First-principles data

HSE06 run on Cs2TeSe2 in Immm finished: computed minimum direct energy gap = 1.22 eV, computed fundamental gap including spin–orbit effects = 1.16 eV
r2SCAN+rVV10 run on RbICl in I4/mmm finished: mean atomic volume = 39.1 Å^3/atom